DFT results

compound; symmetry; system; method; remark; γ_surf [J m⁻²]
B20 AuBe(001) surface; -; thickness t = 7.0 Å; PBE+SOC; doubtful: it includes the strain energy of another functional's geometry; 1.08
LiSbS2; C2/c; (001) surface, 10.9 Å film; PBE; doubtful: it includes the strain energy of another functional's geometry; 0.21
Ti2Ag(110) surface; I4/mmm; thickness t = 8.1 Å; PET-OMAD-S (machine-learned potential); -; 1.85
zinc metasilicate (ZnSiO3); C2/m; (100) surface plane, thickness t = 5.9 Å; rigid-ion Morse (force field); doubtful: this method may have relaxed the cell to another structure than the given one; 0.62